Computed values

HSE06 on r²SCAN geometries predicts that substitutional Hf on the Si site at the interstitial-type Frank partial dislocation in Si (elemental silicon) (space group No. 227) (Burgers vector 1/3⟨111⟩, line along ⟨110⟩, fault plane (111), core structure: 5/7 ring, with every atom fourfold, one defect per 15.4 Å of line) (remark: the same calculation in r2SCAN missed its lab check) has a segregation energy to the dislocation with E_F at VBM + 0.19 eV, sign chosen so that positive means attraction of 2.23 eV and a segregation energy to the dislocation with E_F at VBM + 0.8 eV, sign chosen so that positive means attraction of 2.15 eV.

HSE06 on r²SCAN geometries predicts that interstitial N at the Si core of the basal 90° Shockley partial in SiC (space group P63mc) (4H polytype, Burgers vector 1/3⟨1-100⟩, line along ⟨11-20⟩, glide plane (0001), core structure: glide set, with the double-period reconstruction, one defect per 12.3 Å of line) (remark: the same calculation in r2SCAN missed its lab check in Si) has a segregation energy to the dislocation with E_F at VBM + 0.6 eV, sign chosen so that positive means attraction of 3.84 eV and a segregation energy to the dislocation with E_F at VBM + 2.91 eV, sign chosen so that positive means attraction of 2.96 eV.

HSE06 on r²SCAN geometries predicts that Mn replacing Ga at a full screw dislocation in GaAs (gallium(III) arsenide) (space group No. 216) (Burgers vector 1/2⟨110⟩, line along ⟨110⟩, core structure: glide set, reconstructed with a double period, one defect per 16.0 Å of line) (remark: the same calculation in r2SCAN missed its lab check in Si) has a segregation energy to the dislocation with E_F at VBM + 0.17 eV, sign chosen so that positive means attraction of 0.67 eV and a segregation energy to the dislocation with E_F at VBM + 1.16 eV, sign chosen so that positive means attraction of 0.52 eV.

dielectric-dependent r²SCAN hybrid on r²SCAN geometries predicts that S_P at the In core of the 30° Shockley partial dislocation in InP (indium(III) phosphide) (space group No. 216) (Burgers vector 1/6⟨112⟩, line along ⟨110⟩, glide plane (111), core structure: glide set, with its core atoms paired along the line, one defect per 16.7 Å of line) (remark: the same calculation in r2SCAN missed its lab check in Si; includes the potential of a charged line, which depends on the cell) has a defect–dislocation interaction energy at defect charge q = +1, with attraction counted as positive of 0.38 eV.